Calculated properties

| Formula | Theory | Smallest cross-interface atomic separation [Å] | Interface dipole Δ [eV] |
|---|---|---|---|
| film of RuAl(110) on CrSBr(001) | r²SCAN+rVV10 | 2.66 | -0.69 |
| film of Be(0001) on Sr₂ZnN₂(001) | r²SCAN+rVV10 | 3.14 | 3.54 |